{"compound": "a-Al2O3 slab with 7.2 surface OH per nm²", "system": "reaction W(CO)6 → W(CO)5* + CO at a full inhibitor layer of aniline (bound by aniline + OH* → C6H6N* + H2O; 4.5 per nm²), less one molecule per cell,, 1.11 nm² surface unit cell", "method": "rev-vdW-DF2//r²SCAN+rVV10", "remark": "not checked against measurements; from a constrained structure, not a true saddle; one patch of a glass that a learned potential made; the slab has a lower form", "energy of the transition state with respect to the separated reactants [eV]": 2.48, "barrier height measured from the adsorbed state [eV]": 2.90, "ΔETS, inhibited minus uninhibited surface, each at its best site [eV]": 1.79}
{"compound": "hydrogenated amorphous silicon nitride (SiN:H) with 20% H (modelled as Si44N62H26)", "system": "reaction Si-N + NH3 → Si-NH2 + H-N of one molecule with one Si-N bond, lowest found in a search over such bonds", "method": "PBE0-D3(BJ) on r²SCAN+rVV10 geometries", "remark": "barely checked against measurements; the glass is a bond-switching model; probably about 0.2 eV too low, to judge by coupled cluster on molecules; includes a lasting rearrangement of the glass", "energy of the transition state with respect to the separated reactants (free molecule and glass) [eV]": 0.09}
{"compound": "amorphous MoO3 with 4.1 OH/nm² (model of the native oxide on Mo)", "system": "reaction Hf(NMe2)4 → Hf(NMe2)3* + NMe2* (Hf(NMe2)4 = tetrakis(dimethylamido)hafnium) at a full inhibitor layer of (dimethylamino)trimethylsilane (bound by SiMe3(NMe2) + H* → SiC3H9* + C2H7N; 2.7 per nm²), less one molecule per cell,, 1.46 nm² surface unit cell", "method": "optB88-vdW//r²SCAN+rVV10", "remark": "not checked against measurements; from a constrained structure, not a true saddle; one patch of a glass that a learned potential made", "energy of the transition state with respect to the separated reactants [eV]": -0.58, "ΔETS, inhibited minus uninhibited surface, each at its best site [eV]": 0.79}
{"compound": "amorphous Si3N4 film surface with NH2 and NH site densities of 4.3 and 4.3 nm⁻², respectively", "system": "reaction [C6H3N3]H* + RuO4 → [C6H3N3]ORuO2(OH)* at a full inhibitor layer of benzotriazole (bound by benzotriazole + NH2* → C6H4N3* + NH3; 3.4 per nm²), 1.16 nm² surface unit cell", "method": "rev-vdW-DF2//r²SCAN+rVV10", "remark": "not checked against measurements; its edge-sharing tetrahedra may be unusually reactive; one patch of a glass that a learned potential made; the slab has a lower form", "energy of the transition state with respect to the separated reactants [eV]": 0.42, "barrier height measured from the adsorbed state [eV]": 0.93, "energy change of reaction from isolated reactants to adsorbed products [eV]": -1.13}
{"compound": "amorphous SiO2 containing one OH for every six silicon atoms (simulated as Si36O75H6)", "system": "reaction Si-O + HCl → Si-Cl + H-O of one molecule with one Si-O bond, one site chosen for a low-lying TS, d(Si–O) = 1.61 Å, ∠Si–O–Si = 140°, 4 O on the attacked Si, 2 Si on the leaving O", "method": "r²SCAN+rVV10", "remark": "barely checked against measurements; the glass is a bond-switching model; probably about 0.2 eV too low, to judge by coupled cluster on molecules; the highest of 2 saddles; a higher saddle may lie on the way", "energy of the transition state with respect to the separated reactants (free molecule and glass) [eV]": 0.68, "activation barrier ΔE‡ referenced to the molecule's most stable precursor state at the bond [eV]": 1.16}
{"compound": "amorphous La2Si2O7 network", "system": "reaction Si-O + H2O → Si-OH + H-O of one molecule with one Si-O bond, lowest located in a site search for this bond type", "method": "r²SCAN on r²SCAN+rVV10 geometries", "remark": "barely checked against measurements; a learned potential made the glass; probably about 0.2 eV too low, to judge by coupled cluster on molecules; the search is unsure in glasses with a metal; the attacked bond doesn't fully break", "energy of the transition state with respect to the separated reactants (free molecule and glass) [eV]": 0.30}
{"compound": "Cu (111), bare", "system": "reaction HfCl4 → HfCl3* + Cl* at a full inhibitor layer of ethanethiol (bound by EtSH → C2H5S* + ½ H2; 6.1 per nm²), 1.48 nm² surface unit cell", "method": "optB88-vdW//r²SCAN+rVV10", "remark": "not checked against measurements; from a constrained structure, not a true saddle; includes a rearrangement of the surface; the inhibitors move aside, over an unknown barrier", "energy of the transition state with respect to the separated reactants [eV]": 0.40, "barrier height measured from the adsorbed state [eV]": 0.82, "ΔETS, inhibited minus uninhibited surface, each at its best site [eV]": 1.10}
{"compound": "bare Ru(0001)", "system": "reaction [C2H5S]* + Ru(tmm)(CO)3 → [C2H5S]Ru(tmm)(CO)2* + CO (Ru(tmm)(CO)3 = tricarbonyl(trimethylenemethane)ruthenium) at a full inhibitor layer of ethanethiol (bound by EtSH → C2H5S* + ½ H2; 6.3 per nm²), 1.57 nm² cell", "method": "r²SCAN+rVV10", "remark": "not checked against measurements; from a constrained structure, not a true saddle", "energy of the transition state with respect to the separated reactants [eV]": 4.82, "barrier height measured from the adsorbed state [eV]": 5.25}